Computed values

## Ag16Ga8B8SeS31 (P1), (1-10) slab
r2SCAN results
surface energy: 0.36 J/m²

## Sr2Mg12Pt7 (P-6)
r2SCAN results
shear modulus: 28 GPa
Young's modulus: 75 GPa